First-principles data

[ωB97X-D3(BJ)] gaseous SiH2(OH)⁻, singlet, anion of: dihydrido(hydroxo)silicon: vibrational zero-point energy = 0.743 eV, lowest normal-mode frequency (harmonic) = 332 1/cm, maximum harmonic wavenumber ν̃_max = 3898 1/cm
[RPBE on r²SCAN+rVV10 geometries] single Ti atom on a free-standing 1H-MoS2 sheet one layer thick, with one S vacancy on its upper face, stretched 6% biaxially (remark: the same calculation in r2SCAN+rVV10 missed its lab check): binding energy at the global-minimum site with respect to the free atom, positive if bound = 5.37 eV, ETS − E_free atom for penetration through the sheet = -4.11 eV, energy at the most stable site relative to an adatom on the pristine sheet = -2.69 eV, energy relative to an adatom on the pristine sheet at the transition state for passing through = -1.43 eV
[PBEsol] wurtzite-structure ZnO with 8.33% of its cation sites occupied by Cd, stress-free, one quasi-random Zn44Cd4O48 cell, single domain (remark: not checked against measurements; the gap is narrow, which makes responses unsure): elastic constant C11 = 194 GPa, elastic constant C12 = 121 GPa, elastic constant C13 = 108 GPa, elastic constant C33 = 204 GPa, elastic constant C44 = 34 GPa
[PBE0-D3(BJ)//ωB97X-D3(BJ)] gas-phase dissociative ionization e⁻ + TaCl5(py) → TaCl4(py)⁺ + Cl + 2 e⁻, py: pyridine (remark: not checked against measurements): reaction threshold energy from thermochemistry at 0 K = 10.10 eV
[HSE06] GeSi3 (P-4m2, #115), sulfur dopant on a germanium site, an ordered alloy (remark: a less sure level; may be too deep; a charge may not be stable; this method missed its lab check): charge-state transition level (+/0) referenced to the VBM = 0.63 eV, charge-state transition level (+/0) under the CBM = 0.29 eV
[r²SCAN+rVV10] La-doped tetragonal (P42/nmc) ZrO2 with La on 12.5% of cation sites and compensating vacancies on 3.12% of O sites, clamped to the polar phase's (001) plane at +2% biaxial strain, in its own lowest orientation, one quasi-random Zr28La4O62 cell (remark: this method missed its lab check; the tetragonal cell is distorted, and is tetragonal only on average): direction-averaged clamped-strain static permittivity = 31.3, static ε^S33 in the film frame, with the fourfold axis in the film plane = 36.0, lowest eigenvalue of the clamped static dielectric tensor = 23.6, intermediate principal low-frequency dielectric constant at constant strain, ionic plus electronic = 32.1, largest principal static dielectric constant at fixed strain = 38.3
[scalar-relativistic Hartree-Fock] an isolated pair of neutral S and Hf atoms, lowest electronic state found, relative to the separate atoms (remark: not checked against measurements; lacks spin-orbit coupling, which matters here): potential energy of interaction with the atoms 1.5 Å apart = 13.52 eV, potential energy of interaction with the atoms 1.6 Å apart = 7.089 eV, potential energy of interaction with the atoms 1.8 Å apart = -0.173 eV, potential energy of interaction with the atoms 2 Å apart = -3.021 eV
[RPBE//rev-vdW-DF2] (CH3)3CNH2(ads) → (CH3)3CNH(ads) + H(ads) on the Mo(111) surface (remark: not checked against measurements): surface reaction energy ΔE, each adsorbate in its own cell = -0.35 eV
[PBEsol] bare Si(001)-2×1, band of the Si-H stretch of SiH bonded to three Si (one mode per cell) at the reacting site after the step H2O(g) → OH* + H* (at the two atoms of one dimer (bare Si and bare Si)), 2.4 nm² cell (remark: the product may have lower forms): average bond length for the stretching mode = 1.506 Å
[PBEsol on HSE06 geometries] beta-Si3N4, silicon vacancy, charge -3, spin 1/2, about Cs symmetry, nucleus: N with 3 Si at 1.73 Å, 2.81 Å from the atom with the most spin: ¹⁴N isotropic hyperfine coupling constant = 0.71 MHz, dipolar hyperfine coupling T of ¹⁴N (A∥ = A_iso + 2T) = 0.73 MHz, e²Qq/h (¹⁴N) = -2.41 MHz, local spin population from Voronoi analysis = 0.012 electrons
[r²SCAN+rVV10] perovskite SrSnO3, (001) film at +1% biaxial strain, space group Pnma (remark: not checked against measurements): mean strontium–ligand distance = 2.682 Å, minimum bond length around Sr = 2.516 Å, effective number of nearest neighbors around Sr = 8.4, maximum displacement d_max of Sr from its ideal site = 0.15 Å, mean tin–ligand distance = 2.064 Å, minimum bond length around Sn = 2.046 Å
[ωB97X-D3(BJ)] transition state of the gas-phase reaction Al(CH3CH(CH3)O)(CH3)2 + Si(OH)3(Si(OH)3) → Al(Si(OH)3)(CH3)2 + Si(OH)3(OCH(CH3)2), singlet path, step 2 of 2; second reactant: a molecular model of an oxygen vacancy, which is an Si-Si bond; surface modeled: silica (remark: another of the model's groups binds in the highest saddle, which may lie too low): Al–O distance (bond broken in the reaction) = 2.01 Å, Mayer bond order for the aluminum–oxygen bond that undergoes cleavage in the reaction = 0.39, scissile Si–Si bond distance = 3.48 Å, Mayer bond order of the Si-Si bond cleaved in the reaction = 0.10, Al–Si distance (bond formed in the reaction) = 2.63 Å, Al-Si Mayer bond order (bond formed by the reaction) = 0.48
[r²SCAN] added nitrogen atom in amorphous Ta36Si14N50, mean over cells, without zero-point energy (remark: not checked against measurements; the glass itself settled at a site, which makes this unsure; a cell of the glass isn't fully settled; a learned potential made the glass): solution energy Es per dissolved atom at the energetically preferred site, from N2 gas = -1.80 eV
[LAK] tetragonal Mo2B (I4/mcm, #140), r2SCAN structure (remark: the lattice has imaginary phonons at 295 K in one or more functionals): a-axis ρ₀λ figure of merit in the constant-mean-free-path approximation = 8.77 ×10⁻¹⁶ Ω m², product of bulk resistivity and electron mean free path for current along c, with constant mean free path = 7.10 ×10⁻¹⁶ Ω m², ρλ (constant λ, from direction-averaged σ) = 8.13 ×10⁻¹⁶ Ω m²
[RPBE at r²SCAN's lattice] α-quartz SiO2, pair made of the hydrogen interstitial and a magnesium dopant on a silicon site, charge -1, C1 symmetry, local vibrational mode: the highest of 3, mainly a stretch of O-H: harmonic mode frequency ω (72-site supercell, Brillouin zone sampled at one point) = 3548 1/cm
[r²SCAN+rVV10//rev-vdW-DF2] reaction MoCl* + H* → Mo* + HCl* on Mo/Si-terminated tetragonal MoSi2(110) (remark: the same calculation in rev-vdW-DF2 missed its lab check; a lower minimum lies just before the saddle): activation energy relative to the separately adsorbed reactants = 2.20 eV
[TASK] interstitial H near the interface of pseudomorphic Al0.5Ga0.5N on GaN(0001), 5.3 Å into the GaN from interface 1, the Ga face, (0001), of GaN against Al0.5Ga0.5N, bonded to 1 N at charge +1, bonded to 3 Ga at charge -1 (remark: one site in one model; a metastable level in HSE06; the same calculation in HSE06 missed its lab check): (0/-1) charge transition level above the VBM of GaN = 1.48 eV
[ωB97M-V//ωB97X-D3(BJ)] gaseous Ge2H4, name: digermene: Ge 4p weight in the excess-electron MO of the relaxed anion = 85 %, Ge 4s weight in the excess-electron MO of the relaxed anion = 10 %, RMS orbital radius of the additional electron in the relaxed negative ion = 2.4 Å
[CCSD(T)//ωB97X-D3(BJ)] gas-phase dissociation 1-C6H12 → nPr + allyl, parent molecule: 1-hexene, allyl: allyl radical (remark: not checked against measurements): bond cleavage energy at 0 K = 3.17 eV
[LDA] (100)-oriented TiO2/ZrO2 superlattice in the rutile structure, 2 and 2 cation planes in turn, stress-free, space group Pc, the ideal rutile cell's axes (remark: not checked against measurements; the cell is polar, so this may be a frozen ferroelectric's response; undoped rutile TiO2 comes out much too soft): P_ion (formal charges) = 20.4 μC cm⁻²
[r²SCAN] ferroelectric orthorhombic HfO2, titanium dopant on a hafnium site, net spin 1 μB at charge -1 and 2 μB at charge -2 (remark: such values missed their lab check): lattice relaxation energy in charge state -1, starting from the relaxed structure of charge state -2 = 0.80 eV, electron–phonon coupling strength (Huang–Rhys factor) in charge state -1, from the geometry of charge state -2 = 14, 1D effective phonon energy ħΩ, charge -1, -1/-2 CCD = 50 meV, lattice relaxation energy in charge state -2, starting from the relaxed structure of charge state -1 = 0.68 eV, electron–phonon coupling strength (Huang–Rhys factor) in charge state -2, from the geometry of charge state -1 = 12, 1D effective phonon energy ħΩ, charge -2, -1/-2 CCD = 45 meV
[scalar-relativistic CCSD(T)] In–W pair (neutral atoms, isolated), lowest electronic state found, head-on collision, by centre-of-mass energy (remark: not checked against measurements; lacks spin-orbit coupling, which matters here): internuclear separation at closest approach for E = 1 eV = 2.144 Å, internuclear separation at closest approach for E = 3 eV = 2.023 Å, internuclear separation at closest approach for E = 30 eV = 1.530 Å, internuclear separation at closest approach for E = 100 eV = 1.237 Å
[rev-vdW-DF2] CNH adsorbate on the Ni/Si-terminated NiSi(111) facet: nearest surface Si distance from adsorbate C = 1.86 Å, nearest surface Ni distance from adsorbate C = 2.10 Å, nearest surface Si distance from adsorbate N = 1.76 Å, d(C–N) in the adsorbate = 1.44 Å, d(N–H) in the adsorbate = 1.02 Å
[PBEsol] aluminum at the coincidence-lattice interface of copper (111) with the tantalum-terminated (0001) face of WC-type TaN, one solute atom per 0.66 nm², matched at 4:3 surface cells, rotated by 30°, TaN strained by -0.6% and -0.6% (remark: the same calculation in r2SCAN missed its lab check; an idealized interface, with no sites tried inside the TaN; the conductor would break within itself first): Rice-Wang change in cleavage work per impurity atom (negative when embrittling), impurity left on the Cu side of the cleaved interface = -0.08 eV
[r²SCAN on r²SCAN+rVV10 geometries] 2H-WSe2 (P63/mmc) with a substitutional Ta_W density of 6.7×10²⁰ cm⁻³ (4.17% of the W sublattice), bulk layered crystal, periodic array of neutral dopants, at the undoped r2SCAN+rVV10 lattice, no spin-orbit coupling (remark: the same calculation in HSE06 missed its lab check; the sampled k-points may miss some valleys): optical effective mass of the valence-band holes = 0.901 m₀, plasma energy Ep without background dielectric screening = 1.01 eV
[transition-state theory on ωB97M(2)//PBE0-D3(BJ)] gas-phase reaction WOCl4 + HF → WOFCl3 + HCl (remark: not checked against measurements; the barrier from the reactants' complex may be much higher): log10 of the rate per molecule in s⁻¹ at a co-reactant partial pressure of 100 Pa and 200 °C = 0.1, log10 of the rate per molecule in s⁻¹ at a co-reactant partial pressure of 100 Pa and 300 °C = 0.6, log10 of the rate per molecule in s⁻¹ at a co-reactant partial pressure of 100 Pa and 400 °C = 1.0
[dielectric-dependent r²SCAN hybrid on r²SCAN geometries] CdTe (F-43m), perfect 60° dislocation, Burgers vector 1/2⟨110⟩, line along ⟨110⟩, glide plane (111), lowest core structure found, dipole array with cores 22 Å apart (remark: not checked against measurements; a split core, whose energy depends on the cell): mean line energy of the Cd and Te cores, including core and elastic contributions = 0.563 eV/Å
[PBEsol ΔSCF on r²SCAN+rVV10 geometries] hydroxylated α-Al2O3(0001) surface with 15.3 bridging OH groups per nm², C atom (bonded to 3 H and Al) of intact adsorbed AlMeCl2, coverage 0.73 per nm² (remark: its lab check passed, but had no case like this): C 1s BE (vs. E_vac of the adsorbate-free surface, one-point calibration to experiment) = 287.88 eV
[transition-state theory on r²SCAN on r²SCAN+rVV10 geometries] vitreous Ga2O3, one He atom (remark: not checked against measurements; a learned potential made the glass; uncertain by an order of magnitude or more; a real film may be far more permeable): 5-cell median of log₁₀ permeability at 25 °C in the dilute limit, with permeability in mol·m/(m²·s·Pa) = -39.0, 5-cell median of log₁₀ permeability at 200 °C in the dilute limit, with permeability in mol·m/(m²·s·Pa) = -29.5, 5-cell median of log₁₀ permeability at 400 °C in the dilute limit, with permeability in mol·m/(m²·s·Pa) = -24.7
[r²SCAN] BAs (F-43m, #216), in tension along [111], other stresses relaxed: true tensile stress at 15% strain = 28.2 GPa, true tensile stress at 16.2% strain = 27.8 GPa, true tensile stress at 17.5% strain = 26.4 GPa
[scalar-relativistic r²SCAN] Ge–Os pair (neutral atoms, isolated), lowest electronic state found, spin-unrestricted: expectation value of the S² operator with the atoms 1.4 Å apart = 2.02, expectation value of the S² operator with the atoms 1.5 Å apart = 2.02, expectation value of the S² operator with the atoms 1.6 Å apart = 2.02, expectation value of the S² operator with the atoms 1.8 Å apart = 2.03, expectation value of the S² operator with the atoms 2 Å apart = 2.08
[r²SCAN+rVV10//rev-vdW-DF2] adsorbed SiH2Cl on Sc–Si-terminated ScSi(010) (lattice constants ordered c < a < b) (remark: the same calculation in rev-vdW-DF2 missed its lab check; some starts fell apart, so it may be short-lived): formation energy E_f with respect to gaseous SiH4, HCl and H2 = -2.19 eV